When a (1 0 1)-oriented surface of ordered NbW₀.₂Mo₀.₈ [No. 123] (12.5 Å film) is calculated with BEEF-vdW, the calculated bandgap is 0.0 eV.